Relaxed structures from a DFT study of Rh(EtCp)(cod) adsorbed on Rh(211) precovered with 1.1 (EtCp) per nm²

They can include metastable forms and reference structures, such as a clean host or a free molecule. Learned potentials proposed many of the starting structures, and made any amorphous part.

A slab (C29H39Rh121), relaxed in rev-vdW-DF2 with the first 60 atoms held:
189
Lattice="13.4753 0 0 -2.6951 13.2031 0 0 0 27.5" pbc="T T F"
Rh 6.738 0 6
Rh -0.27 1.32 6
Rh 6.199 2.641 6
Rh -0.808 3.961 6
Rh 5.66 5.281 6
Rh -1.347 6.601 6
Rh 5.121 7.922 6
Rh -1.887 9.242 6
Rh 4.582 10.562 6
Rh -2.426 11.883 6
Rh 2.156 0.44 6.778
Rh 8.624 1.76 6.778
Rh 1.617 3.081 6.778
Rh 8.085 4.401 6.778
Rh 1.078 5.721 6.778
Rh 7.546 7.042 6.778
Rh 0.539 8.362 6.778
Rh 7.007 9.682 6.778
Rh 0 11.002 6.778
Rh 6.468 12.323 6.778
Rh 11.05 0.88 7.556
Rh 4.043 2.2 7.556
Rh 10.511 3.521 7.556
Rh 3.504 4.841 7.556
Rh 9.972 6.161 7.556
Rh 2.965 7.482 7.556
Rh 9.433 8.802 7.556
Rh 2.426 10.122 7.556
Rh 8.894 11.443 7.556
Rh 1.887 12.763 7.556
Rh 0 0 8.334
Rh 6.468 1.32 8.334
Rh -0.539 2.641 8.334
Rh 5.929 3.961 8.334
Rh -1.078 5.281 8.334
Rh 5.39 6.601 8.334
Rh -1.617 7.922 8.334
Rh 4.851 9.242 8.334
Rh -2.156 10.562 8.334
Rh 4.312 11.883 8.334
Rh 8.894 0.44 9.112
Rh 1.887 1.76 9.112
Rh 8.355 3.081 9.112
Rh 1.347 4.401 9.112
Rh 7.816 5.721 9.112
Rh 0.808 7.042 9.112
Rh 7.277 8.362 9.112
Rh 0.27 9.682 9.112
Rh 6.738 11.002 9.112
Rh -0.269 12.323 9.112
Rh 4.312 0.88 9.89
Rh 10.78 2.2 9.89
Rh 3.773 3.521 9.89
Rh 10.241 4.841 9.89
Rh 3.234 6.161 9.89
Rh 9.702 7.482 9.89
Rh 2.695 8.802 9.89
Rh 9.163 10.122 9.89
Rh 2.156 11.443 9.89
Rh 8.624 12.763 9.89
Rh 12.12 6.606 10.645
Rh -1.883 9.243 10.641
Rh 13.188 1.316 10.657
Rh 6.184 2.637 10.657
Rh 12.646 3.96 10.652
Rh 5.645 5.287 10.672
Rh 5.107 7.916 10.668
Rh 4.57 10.558 10.661
Rh 11.033 11.876 10.661
Rh 4.028 13.199 10.653
Rh 2.138 0.428 11.391
Rh 8.598 1.753 11.42
Rh 1.599 3.078 11.379
Rh 8.051 4.402 11.432
Rh 1.054 5.725 11.395
Rh 0.532 8.375 11.43
Rh 6.983 9.673 11.421
Rh -0.017 10.98 11.425
Rh 6.445 12.328 11.412
Rh 7.514 7.037 11.483
Rh 11.045 0.881 12.185
Rh 4.04 2.206 12.177
Rh 10.514 3.508 12.188
Rh 3.492 4.853 12.172
Rh 9.951 6.134 12.159
Rh 2.969 7.477 12.232
Rh 9.427 8.815 12.157
Rh 2.427 10.119 12.19
Rh 8.891 11.457 12.201
Rh 1.884 12.747 12.195
Rh 13.453 0.008 13.028
Rh 6.462 1.322 13.013
Rh 12.932 2.641 13.026
Rh 5.928 3.955 13.032
Rh 12.39 5.286 13.024
Rh 11.855 7.929 12.983
Rh 4.837 9.239 13
Rh 11.301 10.558 13.017
Rh 4.302 11.881 13.034
Rh 5.396 6.586 13.104
Rh 1.845 1.752 13.67
Rh 8.336 3.11 13.695
Rh 1.312 4.397 13.668
Rh 0.791 7.019 13.681
Rh 6.7 11 13.662
Rh -0.322 12.352 13.666
Rh 8.825 0.434 13.825
Rh 7.218 8.386 13.885
Rh 0.182 9.672 13.929
Rh 7.795 5.723 14.023
Rh 4.244 0.88 14.382
Rh 10.239 4.824 14.395
Rh 9.764 7.486 14.364
Rh 9.132 10.148 14.425
Rh 10.701 2.202 14.475
Rh 3.654 3.504 14.453
Rh 3.215 6.164 14.476
Rh 2.627 8.794 14.477
Rh 2.097 11.469 14.457
Rh 8.549 12.747 14.482
Rh 5.528 5.116 15.461
H 0.101 6.226 15.807
H 5.45 10.043 15.904
C 8.927 0.466 15.971
H -1.63 8.081 15.996
C 6.587 8.217 15.959
C 7.956 8.713 15.993
C -0.134 10.485 15.972
H 6.731 2.752 16.064
H -0.127 3.005 16.098
C 8.057 6.367 16.147
C 0.245 9.103 16.106
H -1.164 10.832 16.093
H 4.841 1.369 16.24
C 8.883 7.592 16.198
H 4.496 8.588 16.184
H 7.893 0.235 16.258
C 9.507 1.798 16.252
H 1.91 3.894 16.346
C 1.031 11.332 16.291
C 7.322 12.708 16.266
C 3.006 3.824 16.42
H 2.858 5.955 16.352
C 6.635 6.772 16.355
C 1.706 9.065 16.37
C 5.453 9.08 16.449
H 8.18 9.729 16.382
H 8.895 2.656 16.541
C 2.155 10.456 16.496
C 11.214 0.234 16.577
C 10.896 1.67 16.6
C 5.907 3.177 16.649
C 3.63 5.156 16.642
C -0.728 8.076 16.636
H 7.119 11.684 16.578
H 8.47 5.498 16.665
H 0.923 12.323 16.737
C -0.214 6.65 16.784
H 9.71 7.674 16.919
C 4.855 2.169 17.033
H 2.128 8.28 17.008
H 3.079 10.743 16.996
H 2.729 1.824 17.125
C -0.314 2.704 17.142
H 9.394 13.02 17.078
H -1.01 5.992 17.166
H 0.148 1.714 17.286
C 3.424 2.662 17.297
H 11.228 3.672 17.252
C 11.662 2.671 17.421
C 6.179 4.311 17.421
H 6.294 6.673 17.398
H 7.224 4.605 17.503
H 0.645 6.584 17.471
H -1.055 8.44 17.632
H 0.191 3.416 17.814
H 5.234 1.627 17.925
H 4.285 6.631 18.05
C 5.53 9.344 17.962
C 4.06 5.554 18.056
H 6.456 9.881 18.224
H 4.681 9.956 18.302
H 3.304 2.941 18.363
H 11.492 2.431 18.491
H 5.518 8.409 18.544
C 5.291 4.775 18.562
H 3.206 5.419 18.75
H 4.981 3.905 19.165
H 5.874 5.414 19.243

A slab (C29H39Rh121), relaxed in rev-vdW-DF2 with the first 60 atoms held:
189
Lattice="13.4753 0 0 -2.6951 13.2031 0 0 0 27.5" pbc="T T F"
Rh 6.738 0 6
Rh -0.27 1.32 6
Rh 6.199 2.641 6
Rh -0.808 3.961 6
Rh 5.66 5.281 6
Rh -1.347 6.601 6
Rh 5.121 7.922 6
Rh -1.887 9.242 6
Rh 4.582 10.562 6
Rh -2.426 11.883 6
Rh 2.156 0.44 6.778
Rh 8.624 1.76 6.778
Rh 1.617 3.081 6.778
Rh 8.085 4.401 6.778
Rh 1.078 5.721 6.778
Rh 7.546 7.042 6.778
Rh 0.539 8.362 6.778
Rh 7.007 9.682 6.778
Rh 0 11.002 6.778
Rh 6.468 12.323 6.778
Rh 11.05 0.88 7.556
Rh 4.043 2.2 7.556
Rh 10.511 3.521 7.556
Rh 3.504 4.841 7.556
Rh 9.972 6.161 7.556
Rh 2.965 7.482 7.556
Rh 9.433 8.802 7.556
Rh 2.426 10.122 7.556
Rh 8.894 11.443 7.556
Rh 1.887 12.763 7.556
Rh 0 0 8.334
Rh 6.468 1.32 8.334
Rh -0.539 2.641 8.334
Rh 5.929 3.961 8.334
Rh -1.078 5.281 8.334
Rh 5.39 6.601 8.334
Rh -1.617 7.922 8.334
Rh 4.851 9.242 8.334
Rh -2.156 10.562 8.334
Rh 4.312 11.883 8.334
Rh 8.894 0.44 9.112
Rh 1.887 1.76 9.112
Rh 8.355 3.081 9.112
Rh 1.347 4.401 9.112
Rh 7.816 5.721 9.112
Rh 0.808 7.042 9.112
Rh 7.277 8.362 9.112
Rh 0.27 9.682 9.112
Rh 6.738 11.002 9.112
Rh -0.269 12.323 9.112
Rh 4.312 0.88 9.89
Rh 10.78 2.2 9.89
Rh 3.773 3.521 9.89
Rh 10.241 4.841 9.89
Rh 3.234 6.161 9.89
Rh 9.702 7.482 9.89
Rh 2.695 8.802 9.89
Rh 9.163 10.122 9.89
Rh 2.156 11.443 9.89
Rh 8.624 12.763 9.89
Rh 12.113 6.599 10.646
Rh 5.093 7.918 10.646
Rh 11.571 9.242 10.648
Rh 13.193 1.317 10.659
Rh 6.176 2.63 10.664
Rh 12.652 3.953 10.655
Rh 5.632 5.272 10.654
Rh 4.555 10.565 10.66
Rh 11.034 11.883 10.653
Rh 4.023 13.199 10.659
Rh 2.145 0.44 11.394
Rh 8.607 1.739 11.418
Rh 1.608 3.087 11.406
Rh 8.061 4.381 11.389
Rh 1.059 5.71 11.408
Rh 7.518 7.034 11.379
Rh 0.515 8.357 11.401
Rh 6.976 9.69 11.388
Rh -0.023 10.993 11.403
Rh 6.439 12.331 11.42
Rh 11.052 0.882 12.189
Rh 4.043 2.205 12.204
Rh 10.526 3.496 12.194
Rh 9.975 6.148 12.168
Rh 2.953 7.478 12.216
Rh 9.438 8.811 12.165
Rh 2.422 10.11 12.215
Rh 8.901 11.464 12.191
Rh 1.883 12.772 12.209
Rh 3.497 4.851 12.257
Rh 0.013 0.002 13.032
Rh 6.468 1.317 13.025
Rh -0.537 2.635 13.034
Rh 5.929 3.973 13.025
Rh -1.078 5.279 13.014
Rh 5.399 6.604 12.986
Rh 11.854 7.923 13.01
Rh 4.857 9.242 12.984
Rh 11.307 10.573 13.03
Rh 4.317 11.887 13.044
Rh 1.84 1.752 13.685
Rh 8.326 3.103 13.671
Rh 1.329 4.407 13.713
Rh 7.8 5.726 13.679
Rh 0.761 7.036 13.707
Rh 7.288 8.352 13.668
Rh 0.249 9.674 13.693
Rh 6.739 10.976 13.677
Rh -0.283 12.311 13.694
Rh 8.848 0.429 13.845
Rh 10.172 4.85 14.401
Rh 9.642 7.47 14.404
Rh 9.12 10.077 14.403
Rh 2.088 11.422 14.418
Rh 4.295 0.868 14.506
Rh 10.71 2.208 14.483
Rh 3.741 3.49 14.489
Rh 3.226 6.193 14.548
Rh 8.586 12.731 14.462
Rh 2.672 8.855 14.598
H 5.377 9.198 15.411
H 5.637 6.595 15.685
C 4.542 8.563 15.736
H -0.853 8.798 15.704
H 11.893 5.364 15.762
C 4.676 7.094 15.847
C 9.043 0.451 16.007
H 10.878 7.365 16.238
H 8.016 0.216 16.317
H 0.731 1.75 16.297
C 9.626 1.789 16.313
H 7.886 3.05 16.259
Rh 1.308 7.242 16.295
C 7.425 12.672 16.276
C 5.147 1.656 16.372
C 4.714 3.06 16.377
H 0.57 4.62 16.408
H 3.735 11.135 16.433
H 6.183 1.348 16.492
C 11.335 0.178 16.559
C 11.032 1.609 16.571
C 3.282 3.057 16.574
H 5.391 3.89 16.588
C -0.64 8.164 16.581
H 7.22 11.642 16.571
C 3.994 0.836 16.656
C 2.841 1.682 16.671
C 3.548 9.015 16.666
H 1.34 0.17 16.802
H 9.342 3.854 16.845
C 12.164 5.712 16.789
C 3.726 6.67 16.844
C 8.785 2.9 16.89
H 2.673 3.892 16.917
C 0.17 5.49 16.948
C 11.739 7.179 16.931
C 1.442 1.253 16.984
H 1.303 13.003 16.996
H 9.531 12.95 17.017
H 11.673 2.351 17.053
C 3.531 10.407 17.244
H 0.684 9.672 17.302
H 3.791 5.718 17.368
C 3.055 7.835 17.39
H 11.602 5.064 17.492
C 0.263 8.686 17.529
H 2.529 10.645 17.639
H 11.35 7.394 17.941
C 0.894 5.996 18.048
H 5.588 10.363 17.979
C 8.368 2.61 18.34
H 1.834 5.496 18.3
C 1.064 1.595 18.438
H 7.794 1.673 18.411
H 2.783 7.895 18.445
C 4.577 10.577 18.358
H 1.09 2.683 18.606
H 0.048 1.241 18.666
H 7.739 3.422 18.734
H 4.568 11.606 18.749
H 9.252 2.512 18.988
C 0.262 8.291 18.987
H 1.76 1.125 19.149
C 0.242 6.76 19.193
H 4.381 9.891 19.196
H -0.795 6.409 19.319
H 1.157 8.717 19.469
H -0.599 8.761 19.501
H 0.76 6.512 20.131

A slab (C29H39Rh121), relaxed in rev-vdW-DF2 with the first 60 atoms held:
189
Lattice="13.4753 0 0 -2.6951 13.2031 0 0 0 27.5" pbc="T T F"
Rh 6.738 0 6
Rh -0.27 1.32 6
Rh 6.199 2.641 6
Rh -0.808 3.961 6
Rh 5.66 5.281 6
Rh -1.347 6.601 6
Rh 5.121 7.922 6
Rh -1.887 9.242 6
Rh 4.582 10.562 6
Rh -2.426 11.883 6
Rh 2.156 0.44 6.778
Rh 8.624 1.76 6.778
Rh 1.617 3.081 6.778
Rh 8.085 4.401 6.778
Rh 1.078 5.721 6.778
Rh 7.546 7.042 6.778
Rh 0.539 8.362 6.778
Rh 7.007 9.682 6.778
Rh 0 11.002 6.778
Rh 6.468 12.323 6.778
Rh 11.05 0.88 7.556
Rh 4.043 2.2 7.556
Rh 10.511 3.521 7.556
Rh 3.504 4.841 7.556
Rh 9.972 6.161 7.556
Rh 2.965 7.482 7.556
Rh 9.433 8.802 7.556
Rh 2.426 10.122 7.556
Rh 8.894 11.443 7.556
Rh 1.887 12.763 7.556
Rh 0 0 8.334
Rh 6.468 1.32 8.334
Rh -0.539 2.641 8.334
Rh 5.929 3.961 8.334
Rh -1.078 5.281 8.334
Rh 5.39 6.601 8.334
Rh -1.617 7.922 8.334
Rh 4.851 9.242 8.334
Rh -2.156 10.562 8.334
Rh 4.312 11.883 8.334
Rh 8.894 0.44 9.112
Rh 1.887 1.76 9.112
Rh 8.355 3.081 9.112
Rh 1.347 4.401 9.112
Rh 7.816 5.721 9.112
Rh 0.808 7.042 9.112
Rh 7.277 8.362 9.112
Rh 0.27 9.682 9.112
Rh 6.738 11.002 9.112
Rh -0.269 12.323 9.112
Rh 4.312 0.88 9.89
Rh 10.78 2.2 9.89
Rh 3.773 3.521 9.89
Rh 10.241 4.841 9.89
Rh 3.234 6.161 9.89
Rh 9.702 7.482 9.89
Rh 2.695 8.802 9.89
Rh 9.163 10.122 9.89
Rh 2.156 11.443 9.89
Rh 8.624 12.763 9.89
Rh 12.647 3.96 10.649
Rh 12.12 6.606 10.644
Rh -1.882 9.242 10.64
Rh 13.188 1.316 10.655
Rh 6.183 2.638 10.66
Rh 5.644 5.287 10.675
Rh 5.106 7.917 10.667
Rh 4.571 10.56 10.662
Rh 11.034 11.875 10.659
Rh 4.028 13.199 10.655
Rh 2.139 0.428 11.39
Rh 8.598 1.751 11.425
Rh 1.601 3.077 11.38
Rh 8.05 4.402 11.432
Rh 1.056 5.725 11.396
Rh 0.533 8.375 11.431
Rh 6.982 9.673 11.42
Rh -0.016 10.982 11.423
Rh 6.444 12.331 11.417
Rh 7.512 7.036 11.484
Rh 11.044 0.88 12.179
Rh 4.041 2.205 12.181
Rh 10.513 3.509 12.184
Rh 3.491 4.849 12.174
Rh 9.948 6.128 12.162
Rh 2.972 7.473 12.23
Rh 9.426 8.815 12.155
Rh 2.429 10.124 12.191
Rh 8.891 11.453 12.196
Rh 1.886 12.747 12.199
Rh 13.455 0.006 13.023
Rh 6.464 1.321 13.019
Rh -0.538 2.642 13.022
Rh 5.928 3.955 13.036
Rh -1.081 5.288 13.022
Rh 11.853 7.928 12.979
Rh 4.84 9.24 12.996
Rh 11.302 10.556 13.015
Rh 4.304 11.886 13.042
Rh 5.389 6.586 13.109
Rh 1.842 1.749 13.67
Rh 8.338 3.109 13.699
Rh 1.306 4.396 13.671
Rh 0.792 7.014 13.678
Rh 6.7 11.004 13.665
Rh -0.322 12.351 13.664
Rh 8.826 0.447 13.868
Rh 7.218 8.388 13.881
Rh 0.192 9.668 13.912
Rh 7.784 5.72 14.032
Rh 4.242 0.876 14.386
Rh 10.246 4.832 14.393
Rh 9.757 7.485 14.362
Rh 9.131 10.147 14.423
Rh 10.726 2.2 14.45
Rh 3.649 3.498 14.456
Rh 3.2 6.159 14.487
Rh 2.644 8.799 14.46
Rh 2.081 11.466 14.474
Rh 8.559 12.744 14.464
Rh 5.511 5.129 15.459
H 5.488 10.079 15.903
C 9.037 0.543 16.027
H -1.542 7.945 15.96
C 6.59 8.233 15.955
C 7.965 8.714 15.992
C -0.162 10.406 15.978
H 6.737 2.783 16.113
C 0.294 9.047 16.062
H -1.208 10.705 16.086
H 4.849 1.382 16.239
C 8.039 6.367 16.152
H -0.11 6.934 16.151
C 8.879 7.583 16.199
H 4.502 8.641 16.154
H 8.004 0.356 16.348
C 9.681 1.854 16.297
H 1.855 3.824 16.333
H 11.495 4.494 16.325
H 2.741 5.907 16.323
C 0.967 11.303 16.299
C 7.397 12.74 16.287
C 2.957 3.788 16.413
C 6.621 6.788 16.351
C 1.75 9.072 16.35
C 5.465 9.111 16.439
H 8.197 9.728 16.384
C 11.332 0.212 16.54
C -0.57 7.888 16.48
C 2.13 10.482 16.505
C 11.084 1.662 16.563
H 9.107 2.73 16.608
C 3.547 5.137 16.613
H 7.16 11.725 16.607
H -0.453 2.528 16.75
C 5.889 3.201 16.671
H 8.439 5.494 16.673
H 0.816 12.293 16.734
H 9.71 7.657 16.917
C 4.846 2.176 17.038
H 2.187 8.297 16.993
H 3.033 10.806 17.021
H 9.517 12.971 17.011
H 2.729 1.788 17.135
C 3.405 2.643 17.299
C 12.042 2.596 17.258
C 11.61 4.055 17.343
C 6.127 4.345 17.439
H 6.264 6.69 17.389
H 7.166 4.653 17.542
H 5.226 1.632 17.928
H 10.653 4.17 17.878
H 12.368 4.657 17.867
C 3.981 5.574 18.015
H 4.207 6.651 17.976
C -0.784 7.871 18.002
C 5.523 9.359 17.954
H 6.463 9.861 18.238
H 12.206 2.207 18.283
H -1.434 7.032 18.292
H -1.259 8.805 18.339
H 4.691 10 18.282
H 3.281 2.927 18.363
H 0.169 7.764 18.543
H 5.465 8.422 18.529
C 5.21 4.813 18.554
H 3.126 5.46 18.712
H 4.896 3.949 19.162
H 5.771 5.469 19.238

A slab (C29H39Rh121), relaxed in rev-vdW-DF2 with the first 60 atoms held:
189
Lattice="13.4753 0 0 -2.6951 13.2031 0 0 0 27.5" pbc="T T F"
Rh 6.738 0 6
Rh -0.27 1.32 6
Rh 6.199 2.641 6
Rh -0.808 3.961 6
Rh 5.66 5.281 6
Rh -1.347 6.601 6
Rh 5.121 7.922 6
Rh -1.887 9.242 6
Rh 4.582 10.562 6
Rh -2.426 11.883 6
Rh 2.156 0.44 6.778
Rh 8.624 1.76 6.778
Rh 1.617 3.081 6.778
Rh 8.085 4.401 6.778
Rh 1.078 5.721 6.778
Rh 7.546 7.042 6.778
Rh 0.539 8.362 6.778
Rh 7.007 9.682 6.778
Rh 0 11.002 6.778
Rh 6.468 12.323 6.778
Rh 11.05 0.88 7.556
Rh 4.043 2.2 7.556
Rh 10.511 3.521 7.556
Rh 3.504 4.841 7.556
Rh 9.972 6.161 7.556
Rh 2.965 7.482 7.556
Rh 9.433 8.802 7.556
Rh 2.426 10.122 7.556
Rh 8.894 11.443 7.556
Rh 1.887 12.763 7.556
Rh 0 0 8.334
Rh 6.468 1.32 8.334
Rh -0.539 2.641 8.334
Rh 5.929 3.961 8.334
Rh -1.078 5.281 8.334
Rh 5.39 6.601 8.334
Rh -1.617 7.922 8.334
Rh 4.851 9.242 8.334
Rh -2.156 10.562 8.334
Rh 4.312 11.883 8.334
Rh 8.894 0.44 9.112
Rh 1.887 1.76 9.112
Rh 8.355 3.081 9.112
Rh 1.347 4.401 9.112
Rh 7.816 5.721 9.112
Rh 0.808 7.042 9.112
Rh 7.277 8.362 9.112
Rh 0.27 9.682 9.112
Rh 6.738 11.002 9.112
Rh -0.269 12.323 9.112
Rh 4.312 0.88 9.89
Rh 10.78 2.2 9.89
Rh 3.773 3.521 9.89
Rh 10.241 4.841 9.89
Rh 3.234 6.161 9.89
Rh 9.702 7.482 9.89
Rh 2.695 8.802 9.89
Rh 9.163 10.122 9.89
Rh 2.156 11.443 9.89
Rh 8.624 12.763 9.89
Rh 12.12 6.607 10.645
Rh -1.882 9.242 10.641
Rh 13.189 1.317 10.654
Rh 6.184 2.637 10.66
Rh 12.647 3.96 10.65
Rh 5.644 5.287 10.674
Rh 5.106 7.916 10.669
Rh 4.571 10.559 10.663
Rh 11.034 11.875 10.658
Rh 4.029 13.199 10.655
Rh 2.139 0.427 11.391
Rh 8.598 1.75 11.425
Rh 1.602 3.077 11.378
Rh 8.051 4.401 11.433
Rh 1.055 5.725 11.395
Rh 0.533 8.375 11.431
Rh 6.982 9.672 11.421
Rh -0.016 10.98 11.425
Rh 6.445 12.331 11.418
Rh 7.512 7.036 11.484
Rh 11.044 0.882 12.178
Rh 4.042 2.205 12.18
Rh 10.513 3.508 12.184
Rh 3.492 4.851 12.173
Rh 9.949 6.133 12.158
Rh 2.969 7.477 12.235
Rh 9.426 8.813 12.155
Rh 2.429 10.12 12.192
Rh 8.891 11.452 12.194
Rh 1.886 12.747 12.197
Rh 13.456 0.006 13.019
Rh 6.468 1.32 13.02
Rh -0.537 2.641 13.023
Rh 5.928 3.953 13.034
Rh 12.389 5.286 13.021
Rh 11.854 7.929 12.983
Rh 4.837 9.24 13.001
Rh 11.301 10.557 13.016
Rh 4.307 11.886 13.039
Rh 5.392 6.585 13.107
Rh 1.844 1.749 13.67
Rh 8.34 3.107 13.7
Rh 1.309 4.395 13.666
Rh 0.79 7.018 13.681
Rh 6.702 11.002 13.667
Rh -0.321 12.351 13.666
Rh 8.832 0.439 13.873
Rh 7.216 8.385 13.884
Rh 0.181 9.673 13.931
Rh 7.788 5.718 14.028
Rh 4.244 0.878 14.384
Rh 10.237 4.827 14.392
Rh 9.76 7.483 14.363
Rh 9.132 10.144 14.419
Rh 10.732 2.212 14.455
Rh 3.649 3.499 14.455
Rh 3.207 6.16 14.48
Rh 2.626 8.794 14.479
Rh 2.098 11.468 14.459
Rh 8.561 12.748 14.457
Rh 5.515 5.118 15.463
H 0.086 6.239 15.799
H 5.481 10.067 15.911
C 9.065 0.488 16.037
H -1.643 8.099 15.997
C 6.586 8.223 15.958
C 7.96 8.707 15.993
C -0.133 10.492 15.974
H 6.741 2.769 16.099
C 0.24 9.108 16.106
H -1.161 10.844 16.096
H 4.853 1.373 16.234
C 8.04 6.361 16.15
C 8.878 7.58 16.198
H 4.498 8.627 16.175
C 9.671 1.817 16.293
H 1.869 3.836 16.345
H 2.789 5.915 16.331
C 1.037 11.332 16.294
C 7.457 12.718 16.301
H 8.039 0.272 16.361
C 2.972 3.79 16.417
C 6.622 6.778 16.354
C 1.701 9.062 16.37
C 5.463 9.1 16.448
H 8.189 9.721 16.384
C 11.075 1.652 16.538
C 2.156 10.451 16.497
C 11.387 0.216 16.552
H 9.081 2.681 16.604
C 3.577 5.133 16.625
C -0.74 8.086 16.635
H 7.251 11.7 16.636
C 5.899 3.188 16.664
H 8.445 5.49 16.67
H 0.934 12.323 16.742
H 0.034 0.15 16.78
C -0.234 6.657 16.777
H 9.705 7.655 16.919
C 4.853 2.167 17.033
H 11.732 2.401 16.987
H 2.119 8.274 17.006
H 3.082 10.733 16.996
H 10.014 11.792 16.98
H 2.734 1.788 17.131
H -1.035 5.998 17.148
C 9.924 12.867 17.217
C 3.415 2.639 17.297
C 6.146 4.328 17.436
H 6.271 6.68 17.394
H 7.186 4.633 17.533
H 0.621 6.583 17.469
H -1.063 8.45 17.633
H 5.233 1.621 17.923
C 4.007 5.556 18.032
H 4.231 6.634 18.005
C 5.537 9.352 17.963
H 6.478 9.857 18.235
H 4.706 9.99 18.3
H 3.293 2.92 18.362
H 5.489 8.415 18.539
C 5.237 4.791 18.56
H 3.151 5.433 18.727
C 9.91 13.068 18.74
H 12.553 0.933 18.999
H 4.927 3.924 19.166
H 5.805 5.442 19.244
H 9.04 12.57 19.195
H 10.821 12.653 19.196

A slab (C29H39Rh121), relaxed in rev-vdW-DF2 with the first 60 atoms held:
189
Lattice="13.4753 0 0 -2.6951 13.2031 0 0 0 27.5" pbc="T T F"
Rh 6.738 0 6
Rh -0.27 1.32 6
Rh 6.199 2.641 6
Rh -0.808 3.961 6
Rh 5.66 5.281 6
Rh -1.347 6.601 6
Rh 5.121 7.922 6
Rh -1.887 9.242 6
Rh 4.582 10.562 6
Rh -2.426 11.883 6
Rh 2.156 0.44 6.778
Rh 8.624 1.76 6.778
Rh 1.617 3.081 6.778
Rh 8.085 4.401 6.778
Rh 1.078 5.721 6.778
Rh 7.546 7.042 6.778
Rh 0.539 8.362 6.778
Rh 7.007 9.682 6.778
Rh 0 11.002 6.778
Rh 6.468 12.323 6.778
Rh 11.05 0.88 7.556
Rh 4.043 2.2 7.556
Rh 10.511 3.521 7.556
Rh 3.504 4.841 7.556
Rh 9.972 6.161 7.556
Rh 2.965 7.482 7.556
Rh 9.433 8.802 7.556
Rh 2.426 10.122 7.556
Rh 8.894 11.443 7.556
Rh 1.887 12.763 7.556
Rh 0 0 8.334
Rh 6.468 1.32 8.334
Rh -0.539 2.641 8.334
Rh 5.929 3.961 8.334
Rh -1.078 5.281 8.334
Rh 5.39 6.601 8.334
Rh -1.617 7.922 8.334
Rh 4.851 9.242 8.334
Rh -2.156 10.562 8.334
Rh 4.312 11.883 8.334
Rh 8.894 0.44 9.112
Rh 1.887 1.76 9.112
Rh 8.355 3.081 9.112
Rh 1.347 4.401 9.112
Rh 7.816 5.721 9.112
Rh 0.808 7.042 9.112
Rh 7.277 8.362 9.112
Rh 0.27 9.682 9.112
Rh 6.738 11.002 9.112
Rh -0.269 12.323 9.112
Rh 4.312 0.88 9.89
Rh 10.78 2.2 9.89
Rh 3.773 3.521 9.89
Rh 10.241 4.841 9.89
Rh 3.234 6.161 9.89
Rh 9.702 7.482 9.89
Rh 2.695 8.802 9.89
Rh 9.163 10.122 9.89
Rh 2.156 11.443 9.89
Rh 8.624 12.763 9.89
Rh 13.19 1.315 10.635
Rh 12.649 3.951 10.64
Rh 12.119 6.601 10.648
Rh 4.568 10.552 10.638
Rh 4.017 13.2 10.649
Rh 6.174 2.649 10.66
Rh 5.642 5.28 10.686
Rh 5.105 7.917 10.66
Rh 11.57 9.249 10.659
Rh 11.032 11.874 10.66
Rh 2.134 0.429 11.395
Rh 8.595 1.76 11.388
Rh 1.598 3.072 11.397
Rh 8.049 4.406 11.408
Rh 1.044 5.725 11.405
Rh 7.513 7.031 11.406
Rh 0.502 8.361 11.418
Rh 6.977 9.667 11.392
Rh -0.032 10.992 11.419
Rh 6.435 12.318 11.385
Rh 11.045 0.885 12.17
Rh 4.061 2.19 12.208
Rh 10.5 3.535 12.178
Rh 3.513 4.838 12.17
Rh 9.969 6.171 12.195
Rh 2.967 7.493 12.178
Rh 9.444 8.776 12.187
Rh 2.4 10.133 12.207
Rh 8.89 11.444 12.164
Rh 1.877 12.762 12.204
Rh 13.464 0.015 13.003
Rh 6.477 1.321 12.981
Rh 12.935 2.635 13.001
Rh 12.391 5.263 13.018
Rh 11.854 7.896 13.028
Rh 4.82 9.26 13.028
Rh 4.295 11.877 12.988
Rh 5.378 6.621 13.222
Rh -2.159 10.589 13.188
Rh 5.946 3.947 13.25
Rh 8.86 0.422 13.701
Rh 1.866 1.75 13.701
Rh 8.372 3.047 13.677
Rh 1.303 4.377 13.679
Rh 7.834 5.745 13.728
Rh 7.249 8.392 13.692
Rh 6.693 11.008 13.678
Rh -0.283 12.362 13.685
Rh 0.764 7.035 13.753
Rh 0.225 9.629 13.795
Rh 10.733 2.149 14.396
Rh 3.646 3.526 14.429
Rh 3.112 6.117 14.431
Rh 2.635 8.779 14.416
Rh 9.039 10.149 14.387
Rh 8.557 12.773 14.393
Rh 4.337 0.886 14.5
Rh 10.24 4.752 14.486
Rh 9.706 7.564 14.512
Rh 2.135 11.435 14.52
C 6.139 4.225 15.447
C 5.627 6.529 15.426
Rh 12.014 6.521 15.401
C -1.818 10.726 15.354
C 6.773 5.573 15.48
H 8.037 0.181 15.571
C -0.883 9.607 15.619
H -1.461 11.754 15.567
H 12.812 3.015 15.745
H 0.703 4.893 15.682
H 6.722 3.362 15.791
H 5.793 7.559 15.769
C 10.328 10.384 15.947
C 4.756 4.375 15.964
C 4.441 5.831 16.016
C -1.684 8.492 16.218
C 10.363 8.925 16.197
H 0.036 9.814 16.183
C -0.184 4.975 16.346
H 7.535 5.756 16.261
C 3.902 0.252 16.51
C 5.216 0.847 16.532
C 1.397 11.995 16.518
H 9.608 12.333 16.532
C 10.289 4.505 16.578
C 2.812 11.736 16.577
C 3.499 12.997 16.558
C 4.962 13.155 16.627
C 12.716 3.623 16.667
H 9.241 4.181 16.73
H 9.586 6.487 16.738
H 5.442 1.876 16.804
H 4.431 3.739 16.801
H 2.989 0.734 16.864
H 10.919 2.478 16.946
C 10.515 5.922 16.922
H 3.285 10.805 16.892
H 0.63 11.32 16.89
H 5.435 12.191 16.87
H 0.636 6.825 17.026
H 3.192 7.305 16.995
H 9.699 8.563 16.991
C 9.74 11.323 16.989
H 7.819 2.056 17.196
C 11.265 3.509 17.167
C -0.196 6.123 17.153
H -1.334 8.275 17.237
C 3.821 6.439 17.277
H 8.736 10.975 17.283
H -0.084 3.136 17.402
C 8.164 1.069 17.537
H 9.263 1.085 17.529
H 2.277 4.915 17.554
H 4.648 6.865 17.88
H -1.85 11.854 17.968
C 3.022 5.467 18.145
C 10.635 11.451 18.232
H 11.229 3.597 18.272
C 11.039 6.291 18.317
C -0.916 6.135 18.488
H 10.76 7.337 18.516
H 7.824 0.925 18.574
H 3.68 4.734 18.634
H 10.785 10.471 18.711
H 2.487 6.01 18.939
H -0.678 5.196 19.017
H 10.181 12.127 18.971
H 10.493 5.69 19.069
H -0.522 6.946 19.119
